Computed values

Q: What does r²SCAN give for trigonal intermetallic CaTl2Pb (P3121)?
A: The width of the energy window where the principal components of Re ε differ in sign is 0.00 eV, the CIELAB chroma is 2, the CIE L* is 92, the red–green coordinate a* is 0.00, the b* is 2 and the smallest eigenvalue of the plasma frequency tensor is 5.13 eV.

Q: What does r²SCAN give for hexagonal Ti3S4 (titanium sulfide) (P63/m)?
A: The ΔE_f is -1.66 eV per atom.

Task: estimate the r2SCAN+rVV10 result for BeSb2 (P-4m2).
Answer: crystal density 5.98 g/cm3, formation energy with respect to competing phases 434 meV/atom, cohesive energy E_c 2.72 eV per atom and density of states at the Fermi energy 0.54 per eV per atom

Task: estimate the PBEsol result for tetragonal Li19Nb3Ru2Te6 (lithium niobium ruthenium telluride) (P4mm).
Answer: magnetic moment per atom 0.00 μ_B/atom

Task: estimate the r²SCAN result for Li4Mg4Si3 (Immm).
Answer: volume per atom 17.6 Å^3/atom

Task: estimate the HSE06 result for rhombohedral BaCS3 (R3m).
Answer: computed direct band gap 1.78 eV

Q: What does r2SCAN+rVV10 give for Hf2NCl2 (P-3m1)?
A: The plasma frequency averaged over directions in the layer plane is 5.57 eV.

Task: estimate the r2SCAN+D4 result for monoclinic AsSeI (P21/c).
Answer: crystal density 5.03 g/cm3 and formation energy with respect to competing phases -17 meV/atom